W2Si3P6Se in P3m1 by rev-vdW-DF2 => formation energy per atom -0.3 eV atom⁻¹
AlAsO4 in #65, temperature: 300 by Boltzmann equation in r2SCAN => lattice thermal conductivity (κ_xx + κ_yy + κ_zz)/3 at 300 K (r2SCAN, BTE) 48.20 W/mK, lattice thermal conductivity along the least conductive direction at 300 K (r2SCAN) 26.2 W/mK, lattice thermal conductivity anisotropy ratio κ_max/κ_min at 300 K (BTE, r2SCAN) 2.56, average relative linewidth ⟨Γ/ω⟩ at 300 K from the r2SCAN phonon Boltzmann equation 0.81 %, fractional contribution of intermode tunnelling to κ_ph at T = 300 K from the phonon Boltzmann equation in r2SCAN 0.68 %
Ta2NbN5 in Cmcm, gap: G0W0, wavelength: 248, period: 100, width: 30, height: 150 by r2SCAN with the gap of G₀W₀@r2SCAN, with independent particles => index of refraction of the film at 248 nm 2.77, 248 nm k value of the film 1.90
Ta3V3C in P4/mmm by r2SCAN meta-GGA => net magnetic moment μ 0.0 Bohr magnetons per atom
NaAgAl2O4 in #4 by r2SCAN+rVV10 => atomic volume 12 A^3/atom
Sc6ZrTe9 in #162 by DFT (PBEsol) => formation energy per atom -1.2 eV atom⁻¹
HBO2 in #1 by r2SCAN meta-GGA => static relative permittivity 6; vs lab value: HBO2 (II, P21/c): static permittivity 4.21 (ceramic, microwave frequency, cold sintered, 94.5% dense)
Sc4TiTaMo4C10 in #10 by r2SCAN meta-GGA => mass density 6.89 g/cm3, ΔE vs. competing phases 12 meV atom⁻¹, energy of cohesion 6.93 eV atom⁻¹, Fermi-level density of states 0.54 per eV per atom
In4Se(121) slab in #87 by r2SCAN+rVV10 (remark: perhaps lowered by a distortion) => surface formation energy 0.3 J/m2
Sc2Co in #140 by r2SCAN meta-GGA => net magnetic moment μ 0.0 Bohr magnetons per atom
Ce2CdN2Se2 in P42/nmc, (104) surface by r2SCAN meta-GGA => ionisation energy 4.7 eV
HoNiC2 in #38 by DFT (PBEsol) => phonon contribution to the resistivity at T = 300 K along the best-conducting axis 35.56 μΩ cm, resistivity anisotropy ρ_max/ρ_min 3.44, Ziman resistivity ρ_e-ph at T = 77 K 8.91 μΩ cm, temperature coefficient of resistivity (TCR) due to electron-phonon scattering at 300 K 0.402 % per K, electron mean free time in the Drude model at 300 K 7.5 fs, ħω_p (PBEsol) 3.19 eV
VSi2 in #139 by DFT (PBEsol) => net magnetic moment μ 0.0 Bohr magnetons per atom
Au2SbAsTe2 in #14, temperature: 600, bands: hse06, carriers: electrons, doping: 19 by AMSET without the carriers' screening of phonons (r2SCAN's bands fitted to HSE06's, with spin-orbit coupling) => AMSET-calculated electron mobility μ_e at 600 K 452 cm²/(V s), μ_e (AMSET, 600 K, second-best axis) 299 cm²/(V s), relative contribution of polar optical phonons to electron scattering in the pure crystal at 600 K 72 %, electron POP scattering rate at 600 K (undoped crystal) 8.4 per ps, AMSET carrier mobility at an n-type doping level of 10¹⁹ cm⁻³ and T = 600 K 333 cm²/(V s), n-type electrical conductivity from AMSET at a carrier density of 10¹⁹ cm⁻³ and T = 600 K 535 S/cm
GeAsTe3 in #160, spin-orbit: if heavy by Eliashberg theory (on r2SCAN's linear response, with PBEsol's spin-orbit correction) => T_c from the isotropic Eliashberg equations using r2SCAN with any SOC correction applied 3.0 K, anisotropic Eliashberg Tc with the r2SCAN functional (incl. SOC correction, if any) 3.2 K, electron-phonon coupling strength 0.81, ω_log 7.0 meV, electronic heat capacity coefficient calculated with r2SCAN, after any correction for spin-orbit interaction 11.51 mJ/(mol K²), intrinsic London penetration depth from r²SCAN, with any correction for spin-orbit coupling 81 nm
CoHf3Ti3TaO16 in #1 by r2SCAN+rVV10 => mass density 7.79 g/cm3, ΔE vs. competing phases 48 meV atom⁻¹, energy of cohesion 7.17 eV atom⁻¹
CaPr2YZn2 in P21/m, (100) surface by r2SCAN meta-GGA => surface formation energy 0.9 J/m2
Cu3Sn in #194 by r2SCAN meta-GGA => formation energy per atom 0.0 eV atom⁻¹; vs lab value: Cu3Sn (phase not stated): formation enthalpy -8 kcal/mol, or -0.087 eV/atom (298 K)
willemite-type Zn2GeO4, wavelength: 266, thickness: 1200, diameter: 40, bias: 3, gap: HSE06, bands: semilocal by HSE06, with r2SCAN's spin-orbit correction => computed photodiode band gap 4.07 eV
Fe6Al8Si3Te8 in #13 by r2SCAN meta-GGA => computed band gap E_g 0.0 eV
Y3AsN4 in #217 by r2SCAN meta-GGA => net magnetic moment μ 0.0 Bohr magnetons per atom
Hf2TiPt2AuZn3 in Cmcm by DFT (PBEsol) => mass density 13.30 g/cm3, ΔE vs. competing phases 39 meV atom⁻¹, Fermi-level density of states 0.53 per eV per atom
K2B2S5 in #62 by HSE06 hybrid DFT => formation energy per atom -0.9 eV atom⁻¹
BeIn2Te4 in I-4 by r2SCAN meta-GGA => net magnetic moment μ 0.0 Bohr magnetons per atom
eta-AuSn4 in #68 by r2SCAN meta-GGA => formation energy per atom 0.0 eV atom⁻¹; vs lab value: AuSn4 (phase not stated): formation enthalpy -0.0802 eV/atom (298.15 K)
LaTiTaO6 in P6322, temperature: 300 by Boltzmann equation in PET-MAD, on a structure that the potential relaxed and DFT didn't => wave-like tunneling fraction of κ_L at 300 K from the Boltzmann transport equation with a machine learning potential 19.79 %, relative contribution of four-phonon processes to the scattering of heat-carrying modes at 300 K, from the Boltzmann transport equation with a machine-learned potential 16.8 %, MFP below which phonons contribute 50% of κ_lat at 300 K (ML potential, BTE) 8.7 nm, phonon thermal conductivity along a at 300 K from the BTE with MLIP force constants 2.51 W/mK, b-axis lattice thermal conductivity at 300 K (machine-learned interatomic potential, phonon BTE) 2.51 W/mK, κ_L along c at 300 K (MLIP-BTE) 2.13 W/mK
BaRe2O8 in P-3 by G₀W₀@r2SCAN (with r2SCAN's spin-orbit coupling added) => computed G0W0+SOC direct band gap 7.73 eV, lowest direct bandgap relative to the fundamental bandgap (one-shot GW with spin-orbit interaction) 0.03 eV
Y2InSi2(221) slab in #127 by r2SCAN meta-GGA => surface formation energy 1.1 J/m2
MoP in P-6m2 by G₀W₀@r2SCAN => G0W0 electron lifetime at 2 eV 9.3 fs, G0W0 electron inelastic mean free path at 2 eV 3.5 nm, G0W0 electron inelastic mean free path at 5 eV 1.3 nm, G0W0 hole lifetime at 2 eV 9.2 fs, G0W0 hole inelastic mean free path at 2 eV 2.9 nm
Cs2MgTiMo4O16 in P-1 by r2SCAN, harmonic => r2SCAN-calculated lowest optical vibrational frequency at Γ (minus sign for imaginary modes) 42 cm⁻¹, r2SCAN wavenumber of the highest optical mode at Γ excluding the non-analytical term 994 cm⁻¹, DFT (r2SCAN) frequency of the lowest-lying period-doubling lattice mode (imaginary taken as negative) 30 cm⁻¹, frequency of the most unstable phonon mode from r2SCAN (negative, or 0 if all modes are stable) 0 cm⁻¹, phonon cutoff frequency from r2SCAN 996 cm⁻¹, phonon DOS centroid (r2SCAN) 363 cm⁻¹
RbCu2VTe4 in #40 by r2SCAN meta-GGA => net magnetic moment μ 0.0 Bohr magnetons per atom
RbK2AgAl4O8 in P212121, (102) surface by r2SCAN+rVV10 => surface formation energy 1.3 J/m2